Computed values

formula & symmetry & method & result \\
\hline
MnInAlTe$_{4}$ (manganese indium aluminum telluride) & I$\bar{4}$ & r²SCAN & D$_{calc}$ 4.93 g/cm³; E$_{compound}$ − E$_{competing}$ phases -1 meV atom⁻¹; cohesive energy per atom 3.16 eV atom⁻¹ \\
CsAgAu$_{2}$Te$_{2}$ (cesium silver gold telluride) & Cccm & r2SCAN+rVV10 & D$_{calc}$ 7.86 g/cm³; cohesive energy per atom 3.17 eV atom⁻¹ \\
Cs$_{4}$Mn$_{3}$F$_{13}$ (cesium manganese fluoride) & P4/mmm & r²SCAN & D$_{calc}$ 4.44 g/cm³; cohesive energy per atom 4.16 eV atom⁻¹ \\
La-Co-Zn compound LaCo$_{2}$Zn$_{2}$ & I4/mmm & r²SCAN & D$_{calc}$ 7.47 g/cm³; E$_{compound}$ − E$_{competing}$ phases 187 meV atom⁻¹; cohesive energy per atom 3.32 eV atom⁻¹; N(E$_{F}$) 0.55 per eV per atom \\